formula	symmetry	system	method	density of electronic states g(E) within roughly 0.2 eV on either side of the Fermi level [states/eV per atom]	electron spin polarization in an energy window around EF [%]	largest on-site spin moment [Bohr magnetons]
V2IrTe6	C2/m	(010) surface, 7.9 Å film	DFT-PBEsol	0.580	37.09	1.672